- bare GaN (10-10) substrate, surface N atom (bonded to 3 Ga, and to Cl of the adsorbate; level with the adsorbate-free surface's top heavy atom) beside reacted Cl2 (split into Cl (on N) and Cl (on Ga)), surface concentration Γ = 1.01 nm⁻²: r²SCAN+rVV10 (remark: other products may be lower) smallest bond length d(N–Ga) 1.97 Å, longest N-Ga bond distance 2.00 Å, r(N_surf–Cl_ads) 1.78 Å